Simulation summary

| Formula | Theory | Remark | E$_a$ along the proposed path (from the adsorbed reactant) [eV] |
|---|---|---|---|
| *SiHBr → *SiH + *Br over Mo(321) | r2SCAN+rVV10//rev-vdW-DF2 | the same calculation in rev-vdW-DF2 missed its lab check; no saddle, as the path falls straight to the products | 0.09 |
| splitting of adsorbed SiH$_2$OH into adsorbed SiHOH and one hydrogen adatom on the silicon-terminated (10$\bar{1}$1) plane of hexagonal MoSi$_2$ | rev-vdW-DF2 | this method missed its lab check; the surface itself rearranges; no saddle was found on the path | 0.22 |